Simulation summary

Calculations on rhombohedral scandium gold aluminum germanide ScAuAl₄Ge₂ (R-3m, No. 166) with r2SCAN meta-GGA yield a Re ε_r at 633 nm wavelength of 13 and an absorptive part ε_2 of the complex permittivity for 633 nm light of 22.
With r2SCAN meta-GGA, we obtain for cubic TiMnPtGa intermetallic (F-43m, No. 216) a Re ε_r at 633 nm wavelength of 11 and an absorptive part ε_2 of the complex permittivity for 633 nm light of 25.
Calculations on cubic YScNi₂ intermetallic (Fm-3m, No. 225) with r2SCAN meta-GGA yield a Re ε_r at 633 nm wavelength of -0.61 and an absorptive part ε_2 of the complex permittivity for 633 nm light of 9.0.
Calculations on tetragonal MgZr₂Ni intermetallic (P4mm, No. 99) with r2SCAN meta-GGA yield a Re ε_r at 633 nm wavelength of -6.1 and an absorptive part ε_2 of the complex permittivity for 633 nm light of 25.
With r2SCAN meta-GGA, we obtain for tetragonal CmIr₃P (I4mm, No. 107) a Re ε_r at 633 nm wavelength of 0.24 and an absorptive part ε_2 of the complex permittivity for 633 nm light of 22.
With r2SCAN meta-GGA, we obtain for tetragonal rubidium copper sulfide RbCu₄S₃ (P4/mmm, No. 123) a Re ε_r at 633 nm wavelength of 5.1 and an absorptive part ε_2 of the complex permittivity for 633 nm light of 0.84.
With r2SCAN meta-GGA, we obtain for tetragonal ZrTi₃Fe₄ intermetallic (P4/mmm, No. 123) a Re ε_r at 633 nm wavelength of 3.2 and an absorptive part ε_2 of the complex permittivity for 633 nm light of 19.
Calculations on tetragonal IrZn₃ intermetallic (I4/mmm, No. 139) with r2SCAN meta-GGA yield a Re ε_r at 633 nm wavelength of -3.1 and an absorptive part ε_2 of the complex permittivity for 633 nm light of 15.
Calculations on rhombohedral hafnium sulfide Hf₂S₃ (R-3, No. 148) with r2SCAN meta-GGA yield a Re ε_r at 633 nm wavelength of -2.3 and an absorptive part ε_2 of the complex permittivity for 633 nm light of 6.5.
Calculations on hexagonal SrAg₂Zn₃ intermetallic (P6/mmm, No. 191) with r2SCAN meta-GGA yield a Re ε_r at 633 nm wavelength of -13 and an absorptive part ε_2 of the complex permittivity for 633 nm light of 12.
Calculations on Sc4Pt2Cu (R-3m) with r2SCAN meta-GGA yield a Re ε_r at 633 nm wavelength of -4.0 and an absorptive part ε_2 of the complex permittivity for 633 nm light of 9.8.
Calculations on monoclinic palladium copper antimonide PdCuSb₄ (P2₁/c, No. 14) with r2SCAN meta-GGA yield a Re ε_r at 633 nm wavelength of -7.4 and an absorptive part ε_2 of the complex permittivity for 633 nm light of 32.
With r2SCAN meta-GGA, we obtain for tetragonal CoNi₂Pt intermetallic (I-4m2, No. 119) a Re ε_r at 633 nm wavelength of -10 and an absorptive part ε_2 of the complex permittivity for 633 nm light of 31.
Calculations on orthorhombic strontium nickel silicide SrNi₂Si₃ (Cmcm, No. 63) with r2SCAN meta-GGA yield a Re ε_r at 633 nm wavelength of -1.2 and an absorptive part ε_2 of the complex permittivity for 633 nm light of 21.
With r2SCAN meta-GGA, we obtain for tetragonal Hf₃ZrAg₂ intermetallic (P4mm, No. 99) a Re ε_r at 633 nm wavelength of 2.1 and an absorptive part ε_2 of the complex permittivity for 633 nm light of 20.
With r2SCAN meta-GGA, we obtain for hexagonal hafnium nickel telluride Hf₆NiTe₂ (P-62m, No. 189) a Re ε_r at 633 nm wavelength of -0.89 and an absorptive part ε_2 of the complex permittivity for 633 nm light of 18.